First-principles data

compound; space group; case; method; D(E) averaged from about 0.2 eV below to about 0.2 eV above EF [states/eV per atom]; orientationally averaged unscreened plasma frequency [eV]; bulk resistivity × MFP, directional mean [10⁻¹⁶ Ω m²]
Sc₃Ir₂Ag; Cmmm; lattice parameters set to Sc₃Ir₂Cu values; DFT (PBEsol); 0.520; 5.089; 11.07